[PBEsol] tetragonal B2NP (space group P-4m2, tetragonal), (001) plane strained biaxially by +1%: computed minimum direct energy gap = 0.285 eV
[mBEEF] rhombohedral Al5AsSb4 (space group R3m, rhombohedral), 1.5 GPa: computed band-gap energy = 0.99 eV
[MACE-MPA-0 (machine-learned potential)] hexagonal SrPdP (space group P-6m2, hexagonal): softest optical mode frequency at q = 0 (negative if unstable) = 106.2 1/cm
[AM05] TiNbIn2 (space group P4/mmm): average DOS within approximately ±0.2 eV of the Fermi level = 0.562 states/eV per atom, mean magnitude of the group velocity on the Fermi surface = 4.330 10⁵ m/s
[r2SCAN] orthorhombic HfTa2C3 (space group Immm, orthorhombic): softest optical mode frequency at q = 0 (negative if unstable) = 121.6 1/cm
[r2SCAN] SrAgSb (space group P63/mmc): formation enthalpy = -0.88 eV atom⁻¹
[PBEsol] rhombohedral Ge7SSe5Te (space group R3m, rhombohedral): V/N = 22.1 A^3/atom
[r2SCAN+D3(BJ)-ATM] orthorhombic Zr4Ta4SiGe3 (space group Amm2, orthorhombic): V/N = 18.3 A^3/atom
[GFN1-xTB (tight binding)] tetragonal In2Ga2BN5 (space group I-4m2, tetragonal): softest optical mode frequency at q = 0 (negative if unstable) = -38.68 1/cm
[r2SCAN+D4] tetragonal BaSrBiF (space group P4/nmm, tetragonal) (remark: doubtful): mean high-frequency relative permittivity = 6.537, polarization-averaged long-wavelength refractive index = 2.557
[HSE06] orthorhombic VNi5 (space group Cmmm, orthorhombic): formation enthalpy = 0.00 eV atom⁻¹
[MS2] tetragonal BaMgAlSn2 (space group I-4m2, tetragonal): average DOS within approximately ±0.2 eV of the Fermi level = 0.431 states/eV per atom
[r2SCAN] trigonal Ba2Zn2O2SeTe (space group P3m1, trigonal): V/N = 24.5 A^3/atom
[HSE06] rhombohedral CdSiF6 (space group R-3, rhombohedral), in the HgSiF6 lattice: computed minimum direct energy gap = 7.534 eV
[HSE06] IrRh2Pt (space group I-4m2) (remark: without LO-TO splitting): maximum zone-center phonon frequency (no LO-TO splitting) = 229 1/cm
[PBEsol] monoclinic YAgS2 (space group C2, monoclinic): bulk modulus B = 76 GPa
[PBEsol] NaAgHgGeSSe3 (space group P1), -2% biaxial strain in the (010) plane: V/N = 25.3 A^3/atom
[SG4] orthorhombic Rb2K2SrCa3Sb4 (space group Fmm2, orthorhombic) (remark: doubtful): harmonic mean of the directional hole effective masses = 2.311 m0
[rVV10] rhombohedral Cu2SnCl6 (space group R-3, rhombohedral) (remark: doubtful: the gap is so narrow that the bands may be inverted): electron effective mass m* = 0.21 m0
[HSE06] orthorhombic La2OS2 (space group Ibam, orthorhombic): formation enthalpy = -2.86 eV atom⁻¹
[PBEsol] tetragonal Ta4Rh4Ga2BiSb (space group I-4, tetragonal): computed band-gap energy = 0.76 eV
[BLYP] rhombohedral Y3Lu3WO12 (space group R3, rhombohedral) (remark: doubtful): harmonic mean of the directional hole effective masses = 2.262 m0
[r2SCAN] monoclinic Sr2La2O2S3 (space group C2/m, monoclinic): computed band-gap energy = 2.70 eV
[r2SCAN] rhombohedral Ir4Bi4TeSe3 (space group R3, rhombohedral): formation enthalpy = -0.29 eV atom⁻¹
[PBEsol] orthorhombic Ta2SiC (space group Immm, orthorhombic): V/N = 14.3 A^3/atom
[GW (G₀W₀@r2SCAN)] monoclinic GaAlInB2N5 (space group Cm, monoclinic), (001) plane strained biaxially by -1.6%: computed band-gap energy = 3.26 eV
[HSE06] V3W5 (space group Im-3m), on the lattice of Ta3W5: computed band-gap energy = 0.00 eV
[MS-PBEl] MgTiSe3 (space group R-3): harmonic mean of the directional hole effective masses = 0.365 m0
[HSE06] TiIrRhPt (space group Pmmm), +1.5% uniaxial strain along [100] (remark: without LO-TO splitting): maximum zone-center phonon frequency (no LO-TO splitting) = 234 1/cm
[rVV10] Ba2Au2CoO2Se2 (space group I4/mmm): net magnetic moment μ = 0.25 μB/atom
[HSE06] rhombohedral GeSi7C2 (space group R3m, rhombohedral), (0001) plane strained biaxially by -3%: average DOS within approximately ±0.2 eV of the Fermi level = 0.089 states/eV per atom, strain energy = 21.90 meV/atom, direction-averaged in-plane stress σip (positive for tension) = -6.790 GPa
[HISS+SOC] monoclinic TeI3 (space group Cm, monoclinic): computed minimum direct energy gap = 1.733 eV